| compound | symmetry | functional | remark | result |
|---|---|---|---|---|
| tetragonal HfCo4Ge3 (hafnium cobalt germanide) | I4/mmm | PBEsol+DMFT | - | calculated bandgap 0.0 eV |
| Co2PtNi | Pmmm | SOGGA | - | V/N 12 Å^3/atom |
| tetragonal KNa2AsO4 | I-42m | GGA-PBEsol | without LO-TO splitting | highest Γ-point phonon frequency 775 cm-1 |
| tetragonal ScBiTe (scandium bismuth telluride) | P4/nmm | GGA-PBEsol | without LO-TO splitting | highest Γ-point phonon frequency 204 cm-1 |